Ge3PbSi2 (space group C222_1, No. 20) by PW91 (remark: doubtful: it includes the strain energy of another functional's geometry) -> total energy with respect to the I-4m2-ordered phase -17.94 meV atom⁻¹
Al3As5Ga3Sb (space group P3m1, No. 156), biaxial ε∥ = +1.5%, (10-10) plane by SevenNet-l3i5 (machine-learned potential) -> strain energy per atom 3.698 meV atom⁻¹, average in-plane stress (σxx + σyy)/2 (tensile > 0) 1.577 GPa
Ge2MgSb4Sn (space group Cm, No. 8) by DFT (r2SCAN) -> average volume per atom 26.6 Å3/atom
HfO8SiSn2 (space group P2, No. 3) by DFT (r2SCAN) -> theoretical minimum direct band gap 3.263 eV
2H-germanium, under uniaxial strain of +2% in the [11-20] direction by GFN1-xTB (tight binding) -> strain energy per atom 2.575 meV atom⁻¹, axial stress under uniaxial loading (tensile positive) 1.619 GPa
S3Se3VW2, two-dimensional crystal, lattice parameters set to NbW2S3Se3 values by DFT (r2SCAN) (remark: doubtful) -> E_vac − EF 5.60 eV
AlBP2 (space group Pm), +0.5% uniaxial strain along [001] by DFT (PBE) -> first-shell B bond distance (max.) 2.214 angstrom, strain averaged over the two transverse directions -0.092 %
CuNi2Sn (space group Amm2, No. 38) by DFT (PBE) -> DOS within ~0.2 eV of EF 0.613 states/eV per atom